Within DFT (LDA), CaPbSO6 (P312) is found to have a formation energy from the elements of -1.68 eV atom⁻¹. Within DFT-PBEsol, VFeSb (P63/mmc) (-3% uniaxial strain along [1-100]) is found to have a mean atomic volume of 14.0 Å3/atom. MnGa (Pm-3m) was studied in DFT-HSE06, where its net magnetization equals 2.07 μB per atom. In4Au4BiSb3 (P-43m) was studied in DFT (LDA) (remark: without LO-TO splitting), where its top zone-centre optical mode equals 152 cm-1.